a (110)-oriented C12H12F4O8Zn surface (P-1, No. 2) (H termination above H3O3, from the bulk band edges) was studied in r2SCAN+rVV10, where its electron affinity (EA) equals 2.81 eV.

Within HSE06, a (11-1)-oriented Cu2SiTe3 surface (Cc, No. 9) (2 Cu termination above Te, from the bulk band edges) is found to have an electron affinity (EA) of 4.19 eV.

Within HSE06, a (010)-oriented Y4GeO8 surface (Pnma, No. 62) (O termination above O, Y and Y2GeO4, from the bulk band edges) is found to have an electron affinity (EA) of 1.46 eV.

Within HSE06, the (10-10) surface of Rb3Sb2Br9 (P-3m1) (ending in 2 Br over RbSbBr, 2 Br and RbSbBr, from the bulk band edges) is found to have an electron affinity (EA) of 3.37 eV.

The (110) surface of Bi3InS6 (Cmc21) (ending in S over Bi, from the bulk band edges) was studied in HSE06, where its electron affinity (EA) equals 4.23 eV.

a (10-1)-oriented baddeleyite-type HfO2 surface (O termination above Hf, from the bulk band edges) was studied in HSE06, where its electron affinity (EA) equals 1.86 eV. Measurements on HfO2 (phase not stated) find an electron affinity of 2.7 eV.

Within r²SCAN, a (11-1)-oriented SrCa3IrO6 surface (C2, No. 5) (Sr termination above CaO2, from the bulk band edges) is found to have an electron affinity (EA) of 2.37 eV.

a (100)-oriented yavapaiite-type BaGe(PO4)2 surface (C2/m, No. 12) (O termination above O and P, from the bulk band edges) was studied in r²SCAN, where its electron affinity (EA) equals 3.86 eV.

Within r²SCAN, a (11-20)-oriented Cs3(B12H12)Br surface (R-3m, No. 166) (a half-occupied layer of Cs termination above 2 H, from the bulk band edges) is found to have an electron affinity (EA) of 0.10 eV.

a (112)-oriented alpha-KHF2 surface (F termination above K2H2F2, from the bulk band edges) was studied in r²SCAN, where its electron affinity (EA) equals 0.01 eV.

Within HSE06, a (001)-oriented stannite-type CuZn2InSe4 surface (a half-occupied layer of Zn termination above 2 Se, from the bulk band edges) is found to have an electron affinity (EA) of 4.04 eV.

The (0001) surface of BaZn(CO3)2 (R-3) (ending in half a plane of Zn over CO3, from the bulk band edges) was studied in r²SCAN, where its electron affinity (EA) equals 2.19 eV.

a (011)-oriented Tl3PS4 surface (Pnma, No. 62) (S termination above Tl, from the bulk band edges) was studied in HSE06, where its electron affinity (EA) equals 3.07 eV.

Within r2SCAN+U+rVV10, a (10-11)-oriented CsNiBr3 surface (P63/mmc, No. 194) (0.5 Br (out of 2 Br) termination above a half-occupied layer of Ni, 1.5 Br (out of 2 Br) and CsBr, from the bulk band edges) is found to have an electron affinity (EA) of 4.27 eV.

Within HSE06, the (01-12) surface of K2LiAlH6 (R-3m) (ending in K over H, from the bulk band edges) is found to have an electron affinity (EA) of 0.19 eV.

The (100) surface of ScF3 (Pm-3m) (ending in half a plane of F over ScF2, from the bulk band edges) was studied in HSE06, where its electron affinity (EA) equals 3.40 eV.

Within r²SCAN, a (20-1)-oriented FeMo2S4 surface (C2/c, No. 15) (a half-occupied layer of S termination above Mo, Mo, a half-occupied layer of S, a half-occupied layer of S, 2 S and 2 S, from the bulk band edges) is found to have an electron affinity (EA) of 4.67 eV.

Within HSE06, a (100)-oriented Ca2BN2F surface (Pnma, No. 62) (Ca termination above F, from the bulk band edges) is found to have an electron affinity (EA) of -0.51 eV.

Within HSE06, the (010) surface of Sr5Ge2P6 (Pbam) (ending in Sr over P, from the bulk band edges) is found to have an electron affinity (EA) of 1.50 eV.

a (010)-oriented ZnInON surface (Pmc21, No. 26) (InO termination above ZnN, from the bulk band edges) was studied in r²SCAN, where its electron affinity (EA) equals 4.69 eV.

a (110)-oriented wurtzite-stannite Cu2MnGeS4 surface (MnS termination above CuS, from the bulk band edges) was studied in r²SCAN, where its electron affinity (EA) equals 3.97 eV.

Within r²SCAN, a (110)-oriented Ba2Sc2O5 surface (Pbam, No. 55) (O termination above BaSc, from the bulk band edges) is found to have an electron affinity (EA) of 1.29 eV.

a (10-13)-oriented CdI2-type SnSe2 surface (Se termination above Se, Sn and Se, from the bulk band edges) was studied in r2SCAN+rVV10, where its electron affinity (EA) equals 5.62 eV. In the lab, SnSe2 (P-3m1) shows an electron affinity of 5.18 eV (n-type).

Within HSE06, a (201)-oriented surface of okayamalite (Ca2SiB2O7) (2 O termination above O, from the bulk band edges) is found to have an electron affinity (EA) of -0.01 eV.

Within r²SCAN, a (101)-oriented GaCrSnO6 surface (P42nm, No. 102) (O termination above Cr, from the bulk band edges) is found to have an electron affinity (EA) of 6.76 eV.

a (10-10)-oriented BaSeF6 surface (R-3m, No. 166) (F termination above 2 F and BaSe, from the bulk band edges) was studied in r²SCAN, where its electron affinity (EA) equals 2.32 eV.

Within HSE06, a (111)-oriented double perovskite Cs2NaInF6 surface (a half-occupied layer of Na termination above CsF3, from the bulk band edges) is found to have an electron affinity (EA) of 0.26 eV.

a (001)-oriented Cu4HfTe4 surface (I-42m, No. 121) (Cu termination above 2 Te, from the bulk band edges) was studied in HSE06, where its electron affinity (EA) equals 2.52 eV.

a (010)-oriented La4N2S3 surface (Pnnm, No. 58) (S termination above La, from the bulk band edges) was studied in HSE06, where its electron affinity (EA) equals 2.98 eV.

The (0001) surface of NaBe4SbO7 (P63mc) (ending in Be over NaO3, from the bulk band edges) was studied in r²SCAN, where its electron affinity (EA) equals 1.86 eV.

a (0001)-oriented CaCrTeO6 surface (P-31c, No. 163) (a half-occupied layer of Ca termination above 3 O, from the bulk band edges) was studied in HSE06, where its electron affinity (EA) equals 3.13 eV.

a (010)-oriented BaSc4Si5O17 surface (P21/m, No. 11) (a half-occupied layer of O termination above ScO, from the bulk band edges) was studied in r²SCAN, where its electron affinity (EA) equals 2.93 eV.